The etch step (*O)3Si(CH3) + HCl(g) → (*O)3SiCl + CH4(g) (HCl replacing CH3) on α-cristobalite SiO2(101) with 4.9 single silanols per nm² (1.63 nm² cell) was studied in rev-vdW-DF2//r2SCAN+rVV10 (remark: r2SCAN+rVV10 missed its lab check on barriers), where its E_a (from the adsorbed state) equals 1.93 eV, its TS energy relative to isolated reactants equals 1.57 eV and its reverse activation energy relative to the adsorbed products equals 2.49 eV.
Within r2SCAN+rVV10, the reaction Cl* + H* → HCl(g) (recombinative desorption) with one atom from each of two neighbouring top atoms that aren't dimerised (GeH-Cl and GeH-H) on otherwise H-covered germanium(001)-2×1, strained by −1.5% in-plane (surface supercell of 2.48 nm²) (remark: this method missed its lab check on barriers; a lower path may exist) is found to have an activation barrier of 1.92 eV and a reverse activation energy from the adsorbed products of 1.54 eV.
The reaction [C4H9O3P]H* + MoOCl4 → [C4H9O3P]MoOCl3* + HCl at a full inhibitor layer of butylphosphonic acid (bound by BuPO3H2 → PC4H10O3* + ½ H2; 5.6 per nm²), less one molecule per cell, on clean TiN (100) facet (supercell area of 1.78 nm²) was studied in r2SCAN+rVV10 (remark: not checked against measurements; the adsorbed precursor is ionized, so this holds only at about one per cell), where its activation barrier relative to the adsorbed state equals 0.96 eV.
The reaction GeH4(g) → GeH3* + H* (dissociative adsorption; GeH3 goes to the N atom and H to the Ga atom) at two bonded surface atoms (bare Ga and bare N) on unpassivated clean GaN(101̄0) surface (surface supercell of 1.32 nm²) was studied in rev-vdW-DF2//r2SCAN+rVV10 (remark: r2SCAN+rVV10 missed its lab check on barriers), where its E_a from the adsorbed state equals 0.45 eV, its E_TS relative to separated reactants equals 0.06 eV, its ΔE‡_rev equals 1.88 eV and its ΔE‡_overall, largest rise from any state to a subsequent one equals 0.45 eV.
The etch step (*Si)2(*SiF)GeF + HF(g) → (*Si)(*SiF)GeF2 + *SiH (HF breaking the Ge-Si back bond; Ge in place of the reacting Si atom) on (2×1) Si(100) with F on every dimer atom, one each (cell area 1.18 nm²) was studied in HSE06-D3(BJ)//r2SCAN+rVV10 (remark: r2SCAN+rVV10 missed its lab check on barriers), where its E_a from the adsorbed state equals 1.98 eV, its transition state energy with respect to the separated reactants equals 1.52 eV and its activation barrier in the reverse direction equals 1.24 eV.
The reaction Hf-O + H2O → Hf-OH + H-O of one molecule with one Hf-O bond in amorphous HfSiO4 (at one 1.98 Å bond picked as typical, with the attacked Hf bonded to 6 O, and the leaving O to 1 Si and 1 Hf at an angle of 134° to the bond) was studied in r2SCAN+rVV10 (remark: barely checked against measurements; a learned potential made the glass; other bonds change too; probably about 0.2 eV too low, to judge by coupled cluster on molecules; the search is unsure in glasses with a metal; includes the molecule's move from another atom, where it may react more easily; the attacked bond doesn't fully break), where its E_a (from the molecule's lowest state next to the bond) equals 1.68 eV.
The reaction MeOH → OMe* + H* (dissociative adsorption) on (2×1)-O/Mo(110) with 1/2 ML of O at 3-fold sites (surface supercell of 1.12 nm²) was studied in rev-vdW-DF2//r2SCAN+rVV10 (remark: r2SCAN+rVV10 missed its lab check on barriers), where its E_a from the adsorbed state equals 0.31 eV, its E_TS relative to separated reactants equals -0.55 eV and its ΔE‡_rev equals 0.27 eV.
Within r2SCAN+rVV10, the reaction RuCpEt(CO)2 → Ru(C5H5)(CO)2* + Et* (RuCpEt(CO)2 = dicarbonyl(cyclopentadienyl)(ethyl)ruthenium) on hydroxylated m-ZrO₂(1̄11) slab carrying 4.5 bridging OH per nm² (supercell area of 1.33 nm²) (remark: this method missed its lab check on barriers; a higher saddle may lie on the way; a lower path may exist; the saddle covers only part of the step) is found to have an activation barrier relative to the adsorbed state of 2.00 eV and an E_TS relative to the separated reactants of 1.05 eV.
The etch step Cl2(g) → Cl (on 1 Hf and 1 O) + Cl (on 2 Hf) (Cl2 breaking its Cl-Cl bond) on bare (001) surface of monoclinic HfO₂ (cell area 1.06 nm²) was studied in RPBE//r2SCAN+rVV10 (remark: not checked against measurements; a barrierless path may exist; a higher saddle may lie on the way; the saddle covers only a later part of the step; the saddle may be that of another motion; the surface is metastable, as it has a lower form), where its forward activation energy, relative to the initial state (IS) equals -0.02 eV, its transition state energy with respect to the separated reactants equals -0.39 eV and its max_(i<j) (E_j − E_i) along the reaction path equals 0.00 eV.
Within rev-vdW-DF2//r2SCAN+rVV10, the reaction Ru(CO)3(tmm·H)* + H2 → RuH(CO)3(tmm·H)* + H* (with that H on an atom that held the fragment, and then RuC7H8O3 leaves to the gas) on amorphous TiO₂ substrate (OH density 4.1/nm²) after the Ru(tmm)(CO)₃ precursor chemisorbs on O-H* without ligand loss to give O-Ru(CO)₃(tmm·H)* (supercell area of 1.46 nm²) (remark: not checked against measurements; a lower path may exist; one patch of a glass that a learned potential made) is found to have an activation barrier relative to the adsorbed state of 1.20 eV and an E_TS relative to the separated reactants of 1.16 eV.
The reaction Si2H6(g) + H* → SiH3* + SiH4(g) (exchange with a surface group; the molecule's Si atom bonds to the surface group's H atom, and the rest of the molecule stays on the surface) at a surface P atom on H-passivated InP(001) 2×2 surface (one H on each dimer, 1.39 nm² cell) was studied in r2SCAN+rVV10 (remark: not checked against measurements), where its activation energy E_a measured from the adsorbed state equals 1.82 eV, its TS energy relative to isolated reactants equals 1.35 eV, its reverse activation energy relative to the adsorbed products equals 1.43 eV and its overall activation energy (maximum energy increase from any state to any later state, including desorption) equals 1.82 eV.
The reaction N-H* + Si(OEt)4 → N-Si(OEt)3* + EtOH (first ligand exchange) on β-Si3N4(0001) with 6.0 NH2 and 6.0 NH per nm² (1.50 nm² cell) was studied in rev-vdW-DF2//r2SCAN+rVV10 (remark: r2SCAN+rVV10 missed its lab check on barriers; a higher saddle may lie on the way), where its E_a from the adsorbed state equals 1.18 eV, its E_TS relative to separated reactants equals 0.44 eV, its reverse activation energy from the adsorbed products equals 0.72 eV and its overall activation energy, largest rise from any state to a later one, with desorption included equals 1.18 eV.
The etch step (*Si)2GeCl2 + HCl(g) → (*Si)GeCl3 + *SiH (HCl breaking the Ge-Si back bond; once the site has reacted with 1 Cl2) on Si0.5Ge0.5(100)-(2×1), with one Cl on each dimer atom (at a site where one Ge atom starts bonded to Cl at 2.14, Cl at 2.24, Si at 2.37, Si at 2.46 Å, 1.22 nm² cell) was studied in HSE06-D3(BJ)//r2SCAN+rVV10 with a CCSD(T) cluster correction (remark: r2SCAN+rVV10 missed its lab check on barriers; includes the strain of a crowded layer; one random arrangement of the alloy), where its E_a from the adsorbed state equals 1.80 eV, its transition state energy with respect to the separated reactants equals 1.62 eV, its activation barrier in the reverse direction equals 2.41 eV and its max_(i<j) (E_j − E_i) along the reaction path equals 1.80 eV.
The reaction Al (adatom) + Ge (top layer) → Al (top layer) + Ge (adatom) (an adatom's exchange into the top layer) on clean Si(001)-2×1, with its top layer of Ge (2.36 nm² cell) was studied in rev-vdW-DF2//r2SCAN+rVV10 (remark: not checked against measurements), where its activation barrier equals 0.54 eV and its ΔE‡_rev equals 0.40 eV.
Within optB88-vdW//r2SCAN+rVV10, the reaction O-H* + Mo(NtBu)2(NMe2)2 → O-Mo(NtBu)2(NMe2)* + HNMe2 (Mo(NtBu)2(NMe2)2 = bis(tert-butylimido)bis(dimethylamido)molybdenum) at a full inhibitor layer of ethanol (bound by EtOH + OH* → C2H5O* + H2O; 5.4 per nm²) on amorphous Al₂O₃ with 7.2 OH per 100 Å² of surface (supercell area of 1.11 nm²) (remark: not checked against measurements; a surface atom is drawn up, over an unknown barrier; an unconfirmed saddle; crowded by its periodic images; one patch of a glass that a learned potential made; the slab has a lower form) is found to have an activation barrier relative to the adsorbed state of 2.70 eV.
The reaction H* + H* → H2(g) (recombinative desorption) at two neighbouring top atoms (Si-H and Si-H) on H-passivated 4H-SiC(0001) (surface supercell of 0.98 nm²) was studied in RPBE//r2SCAN+rVV10 (remark: r2SCAN+rVV10 missed its lab check on barriers; a spin crossing wasn't calculated), where its activation barrier equals 2.96 eV and its overall activation energy, largest rise from any state to a later one, with desorption included equals 2.96 eV.
The reaction Ta-O + H2O → Ta-OH + H-O of one molecule with one Ta-O bond in Ta₂O₅ in the amorphous state (bond with min. E_TS among those tested) was studied in PBE0-D3(BJ) on r2SCAN+rVV10 geometries (remark: barely checked against measurements; a learned potential made the glass; probably about 0.2 eV too low, to judge by coupled cluster on molecules; the search is unsure in glasses with a metal; the attacked bond doesn't fully break; includes the molecule's move from another atom, where it may react more easily), where its E_a (from the molecule's lowest state next to the bond) equals 0.43 eV.
Within r2SCAN+rVV10, the etch step CH3Cl(g) → CH3 (on 1 O) + Cl (on 1 Ti) (CH3Cl breaking its C-Cl bond) on pristine TiO₂-terminated (001) facet of SrTiO₃ in its tetragonal phase (cell area 1.21 nm²) (remark: not checked against measurements) is found to have an E_a from the adsorbed state of 1.31 eV, a transition state energy with respect to the separated reactants of 0.65 eV and an activation barrier in the reverse direction of 2.13 eV.
The etch step *IrBr2 + *Br → IrBr3(g) (the Ir is an adatom, and takes Br from the terrace) on Ir(111) + 1.0 Br nm⁻² (terrace) (cell area 1.02 nm²) was studied in rev-vdW-DF2//r2SCAN+rVV10 (remark: not checked against measurements; a higher saddle may lie on the way), where its activation barrier equals 0.20 eV.
The reaction Ru(tmm)(CO)3 → Ru(CO)3* + tmm* (Ru(tmm)(CO)3 = tricarbonyl(trimethylenemethane)ruthenium) on clean (110) surface of tungsten (supercell area of 1.13 nm²) was studied in rev-vdW-DF2//r2SCAN+rVV10 (remark: r2SCAN+rVV10 missed its lab check on barriers; a higher saddle may lie on the way; the adsorbed molecule has a nearly broken bond), where its activation barrier relative to the adsorbed state equals 0.99 eV.
Within r2SCAN on r2SCAN+rVV10 geometries, the reaction Si-N + HBr → Si-Br + H-N of one molecule with one Si-N bond in a-SiCN:H with 39 at.% H (modeled as Si₃₆N₂₂C₂₈H₅₄) (bond with min. E_TS among those tested) (remark: barely checked against measurements; the glass is a bond-switching model; probably about 0.2 eV too low, to judge by coupled cluster on molecules) is found to have an E_a (from the molecule's lowest state next to the bond) of 0.33 eV.
Within optB88-vdW//r2SCAN+rVV10, the reaction Zr(NMe2)4 → C8H23N4Zr* + H* (by C-H scission; Zr(NMe2)4 = tetrakis(dimethylamido)zirconium) on clean (0001) surface of ruthenium (supercell area of 1.01 nm²) (remark: r2SCAN+rVV10 missed its lab check on barriers; crowded by its periodic images) is found to have an activation barrier relative to the adsorbed state of 0.48 eV and an E_TS relative to the separated reactants of -2.85 eV.
Within rev-vdW-DF2//r2SCAN+rVV10, the reaction O-H* + SiMe3(NMe2) → O-SiMe3* + HNMe2 (first ligand exchange) on hydroxylated bixbyite Y2O3(111), with 3.1 bridging OH per nm² (1.94 nm² cell) (remark: r2SCAN+rVV10 missed its lab check on barriers) is found to have an E_a from the adsorbed state of 1.09 eV, an E_TS relative to separated reactants of 0.37 eV, a reverse activation energy from the adsorbed products of 2.23 eV and an overall activation energy, largest rise from any state to a later one, with desorption included of 1.09 eV.
Within RPBE//r2SCAN+rVV10, the reaction BH3(g) → BH2* + H* (dissociative adsorption; BH2 goes to the Si atom and H to the P atom) at the two atoms of one dimer (bare Si and bare P) on clean Si(001)-2×1 (2.36 nm² cell) (remark: r2SCAN+rVV10 missed its lab check on barriers; a lower path may exist) is found to have an E_a from the adsorbed state of 0.97 eV, an E_TS relative to separated reactants of -0.27 eV and a ΔE‡_rev of 0.48 eV.